DFT results

According to r2SCAN, P on Si's site with added H near the interface of nitrided SiO2 on the polar faces of 4H-SiC (5.8 Å into the 4H-SiC from interface 1, the Si face, (0001), of 4H-SiC against nitrided SiO2) (remark: one site in one model; the passivant doesn't stay bonded at the defect; the same calculation in HSE06 missed its lab check) has a position of the +2/0 charge transition level relative to the valence-band maximum of 4H-SiC of 0.97 eV.